## Ni2Al3 [P-3m1], I trapped at a vacancy of Ni, I next to 4 Ni and 5 Al, one Al atom moved from its own site to a site of Ni
DFT-r2SCAN results
shortest I-Ni distance: 2.42 Å
shortest I-Al distance: 2.82 Å
distance of I from the nearest ideal Al site (a vacated one): 0.29 Å